First-principles data

r²SCAN+D3(BJ) run on rhombohedral ordered Zr0.25Ti0.75Te2 (#166) finished: calculated band gap = 0.00 eV
r2SCAN meta-GGA run on tetragonal CGa2O (#115), using the Al2CO cell parameters finished: calculated band gap = 1.33 eV